Calculated properties

At the DFT-r2SCAN level, monoclinic SrCuAl intermetallic (space group C2/m, no. 12) shows a volume-specific absorption cross-section σ_abs/V of a small sphere in H₂O (400–700 nm) of 31 μm²/μm³ and a volume-specific absorption cross-section σ_abs/V of a small sphere in H₂O (700–1350 nm) of 5.5 μm²/μm³.

According to DFT-r2SCAN, rhombohedral Zr2TaFe8Al intermetallic (space group R3m, no. 160) has a DOS at the Fermi level of 0.54 per eV per atom.

At the r2SCAN+rVV10 level, monoclinic Bi5Sb7 (bismuth antimonide) (space group Cm, no. 8) shows a Bi 6s orbital occupancy per atom of 1.9, a band center ε_6s − EF of occupied Bi states of -11.18 eV, a Bi 6p orbital occupancy per atom of 3.0, a band center ε_6p − EF of occupied Bi states of -3.29 eV, a Sb 5s orbital occupancy per atom of 1.8 and a band center ε_5s − EF of occupied Sb states of -9.26 eV.

At the r2SCAN+rVV10 level, tetragonal SrRuGe (strontium ruthenium germanide) (space group P4/nmm, no. 129) shows a L* (CIELAB colour) of 71, an a* of 1, a CIELAB b* of 3 and a metric chroma C*ab of 3.

According to DFT-r2SCAN, tin-119 Mössbauer spectra of orthorhombic ScRh2Sn2 intermetallic (space group Pmmn, no. 59) has an average Mössbauer isomer shift (IS) referenced to CaSnO3 or SnO2 of 1.65 mm/s.

According to DFT-r2SCAN, tetragonal Sr2NiPd3Sn4 intermetallic (space group P-4m2, no. 115) has a L* (CIELAB colour) of 82, an a* of 0.00, a CIELAB b* of 10 and a metric chroma C*ab of 10.

At the r2SCAN+rVV10 level, rhombohedral K3Bi3ZrS8 (potassium bismuth zirconium sulfide) (space group R-3m, no. 166) shows a formation enthalpy of -1.12 eV per atom.

According to r2SCAN+rVV10, monoclinic RbOsOCl4 (space group C2/m, no. 12) has a mean Bader atomic volume of rubidium of 25.1 Å³, a mean Bader atomic volume of osmium of 12.2 Å³, a mean Bader atomic volume of oxygen of 12.4 Å³ and a mean Bader atomic volume of chlorine of 27.7 Å³.